formula  symmetry  case  method  remark  result
tetragonal Sc5CoNi4(110) surface  P4/mmm  8.8 Å thick film  DFT-HSE06  doubtful  work function 3.64 eV
hexagonal Nb2CoNi3(10-10) surface  P63/mmc  4.1 Å thick film  DFT-HSE06  -  magnetization M 0.57 μ_B/atom